Simulation summary

Compound & Space group & System & Theory & Remark & A$_{iso}$(⁸⁹Y) [MHz] & Anisotropic ⁸⁹Y hyperfine parameter b (A∥ = a + 2b) [MHz] \\
\hline
cubic Y$_{2}$O$_{3}$ & Ia-3 & point defect F$_{\mathrm{O}}$, charge 0, spin 1/2, about C1 symmetry, nucleus: Y with 6 O at 2.28 to 2.34 Å, 3.71 Å from the atom with the most spin & PBEsol on HSE06 geometries & hardly checked against measurements for such a metal; this charge is never the stable one; the orbital term is left out, and may be large; the isotropic part lacks core polarization & -31.9 & -1.30 \\